DFT results

Within rev-vdW-DF2, the band of the Si-H stretch of SiH bonded to three Si (one mode per cell) at the reacting site after the step PH3(g) → PH2* + H* (at the two atoms of one dimer (bare Si and bare Si)) on clean Si(001)-2×1 (2.4 nm² cell) (remark: not checked against measurements; the product may have lower forms) is found to have an infrared intensity (per cell, field normal to the surface) of 12 km/mol.